First-principles data

r²SCAN gives Ti$_2$LuLaO$_5$S$_2$ in I4mm a density of 5.46 g/cm³, an energy above competing phases of 22 meV/atom and a cohesive energy of 6.58 eV/atom.
r²SCAN predicts that Th$_3$YC$_2$As$_2$ in R3m has a density of 8.84 g/cm³, an energy above competing phases of 37 meV/atom, a cohesive energy of 6.40 eV/atom and a states at Fermi level of 0.23 per eV per atom.